Computed values

## clean m-ZrO2(-111), C atom (bonded to 2 H and 2 C; one of 2 alike) of intact adsorbed Ru(EtCp)2, areal coverage of 0.75 per square nanometer
r2SCAN+rVV10 results
shortest C–H bond length: 1.09 angstrom
length of the longest carbon–hydrogen bond: 1.10 angstrom
lower end of the C–C bond-length range: 1.50 angstrom
longest C-C bond distance: 1.53 angstrom
height above the topmost non-hydrogen atom of the adsorbate-free surface: 4.1 angstrom

## clean (0001) surface of cobalt, C atom (in C4H10Ga; bonded to 3 H and C; one of 2 alike) of reacted GaEt3 (split into C4H10Ga (on Co) and C2H5 (on Co)), areal coverage of 1.19 per square nanometer
r2SCAN+rVV10 results
remark: other products may be lower
shortest C–H bond length: 1.09 angstrom
length of the longest carbon–hydrogen bond: 1.10 angstrom
bond length d(C-C): 1.53 angstrom
height above the topmost non-hydrogen atom of the adsorbate-free surface: 3.7 angstrom

## Mo(110), with half a layer of O in threefold hollows (2×1), C atom (in C5H7O2; bonded to 3 H and C; one of 2 alike) of reacted acetylacetone (enol) (split into C5H7O2 (on Mo) and H (on Mo)), coverage 0.89 per nm²
r2SCAN+rVV10 results
remark: other products may be lower
shortest C–H bond length: 1.09 angstrom
length of the longest carbon–hydrogen bond: 1.10 angstrom
bond length d(C-C): 1.48 angstrom
height above the topmost non-hydrogen atom of the adsorbate-free surface: 2.5 angstrom

## amorphous Si3N4 with 4.3 NH2 and 4.3 NH per nm², C atom (bonded to 3 H and C; one of 3 alike) of intact adsorbed AlEt3, coverage 0.86 per nm²
r2SCAN+rVV10 results
remark: one small patch, and a learned potential made the glass; the surface is metastable, as it has a lower form
shortest C–H bond length: 1.09 angstrom
length of the longest carbon–hydrogen bond: 1.10 angstrom
bond length d(C-C): 1.54 angstrom
height above the topmost non-hydrogen atom of the adsorbate-free surface: 1.5 angstrom

## OH-terminated α-cristobalite SiO2(101) bearing 4.9 single Si–OH groups per square nanometer, C atom (in C12H33N4Ti; bonded to 2 H, N and C; C-N 1.46 Å, C-C 1.53 Å; one of 3 alike) of reacted Ti(NEtMe)4 (turned into C12H33N4Ti (with H from the slab, on O)), areal coverage of 0.61 per square nanometer
r2SCAN+rVV10 results
remark: other products may be lower
shortest C–H bond length: 1.09 angstrom
length of the longest carbon–hydrogen bond: 1.11 angstrom
height above the topmost non-hydrogen atom of the adsorbate-free surface: 4.6 angstrom

## Ru(0001) with one hcp-bound O atom per four top-layer Ru atoms (2×2 periodicity), C atom (bonded to 2 H, N and C; C-N 1.48 Å, C-C 1.54 Å) of intact adsorbed trimethyl(pyrrolidino)silane, areal coverage of 0.99 per square nanometer
r2SCAN+rVV10 results
shortest C–H bond length: 1.09 angstrom
length of the longest carbon–hydrogen bond: 1.10 angstrom
height above the topmost non-hydrogen atom of the adsorbate-free surface: 2.9 angstrom

## gaseous tris(isopropylcyclopentadienyl)lanthanum (La(iPrCp)3), C atom (bonded to 3 H and C; the higher in binding energy of 2 such; one of 2 alike), free molecule
r2SCAN+rVV10 results
shortest C–H bond length: 1.09 angstrom
length of the longest carbon–hydrogen bond: 1.10 angstrom
bond length d(C-C): 1.53 angstrom

## bare a-InGaZnO4, C atom (in C2H5Zn; bonded to 2 H, C and Zn) of reacted ZnEt2 (split into C2H5Zn (on O) and C2H5 (on In)), areal coverage of 0.86 per square nanometer
r2SCAN+rVV10 results
remark: one small patch, and a learned potential made the glass; other products may be lower
shortest C–H bond length: 1.09 angstrom
length of the longest carbon–hydrogen bond: 1.10 angstrom
bond length d(C-C): 1.53 angstrom
r(C-Zn): 1.94 angstrom
height above the topmost non-hydrogen atom of the adsorbate-free surface: -0.1 angstrom